Q: What does a mean-field microkinetic model on optB88-vdW//rev-vdW-DF2 (worse than guessing on published processes) give for thermal ALD of MoSi2 with MoCl5 precursor followed by SiH4 co-reactant on MoSi2(10-11) (hexagonal phase, Si termination) (doses: 10 Pa for 2 s then 100 Pa for 10 s, with 5 s purges) (remark: this model missed its lab check; some by-products' volatility is assumed; saturation is unsure, as dense layers rebuild the surface; etching; that may be false, as this functional puts deposition too far uphill; the amount may depend on the film's assumed reach)?
A: The net Mo growth per cycle at 300 °C is -0.47 atoms/nm² and the net Si growth per cycle at 300 °C is -0.93 atoms/nm².

Q: What does r2SCAN on HSE06 geometries give for the (C_B + O_N) complex in c-BN (charge -1, spin 1/2, about Cs symmetry, nucleus: N with 3 B at 1.48 to 1.49 Å, 2.32 Å from the atom with the most spin)?
A: The ¹⁴N NQCC is -2.61 MHz and the N↑ − N↓ in the atom's Voronoi cell is 0.076 electrons.

Task: estimate the rev-vdW-DF2 result for HCOO on the hfac-covered Rh(211) surface (1.7 hfac nm⁻²) (1.78 nm² cell, hfac: hexafluoroacetylacetonate) (remark: this method missed its lab check on clean surfaces; the layer has a lower arrangement that the search missed; the search may have missed a lower arrangement of the layer; the clean surface's cell may differ in width).
Answer: shift in adsorption energy vs. the clean surface (positive if weaker) -0.03 eV

Task: estimate the optB88-vdW on rev-vdW-DF2 geometries result for an ordered monolayer of the thiol C6H6S (R-SH → RS* + ½ H2, R = phenyl) on bare NiAl(110) surface (3.46 molecules per nm², 2 per cell) (remark: not checked against measurements).
Answer: reaction energy per molecule relative to the uncoated surface and gas-phase molecules (negative = favorable) -1.47 eV